Simulation summary

Formula & System & Theory & Hf–N distance for the bond formed in the reaction, in the product [Å] \\
\hline
β-Si$_{3}$N$_{4}$(0001) terminated with 6.0 NH$_{2}$ and 6.0 NH groups per nm² & reaction N-HfCl2(NH2)* + NH3 → N-HfCl(NH2)2* + HCl (co-reactant's ligand exchange; following N-H* + HfCl4 → N-HfCl3* + HCl and then N-HfCl3* + NH3 → N-HfCl2(NH2)* + HCl; the grafted Hf is bonded to one N and three NH2 of the surface), 1.50 nm² surface cell & r2SCAN+rVV10 & 2.08 \\